Computed values

[r²SCAN with HSE06 band edges] Sr3Ge2B6O16 (space group P-1), Al on Ge's site (remark: further charges may be stable): number of unpaired spins in charge state 0 = 1, number of unpaired spins in charge state -1 = 0.00
[r²SCAN with HSE06 band edges] monoclinic SrMgP3O2N5 (space group No. 14), antisite N on the O sublattice, site 4e at 0.21 0.09 0.13: number of unpaired spins in charge state 0 = 1, number of unpaired spins in charge state -1 = 0.00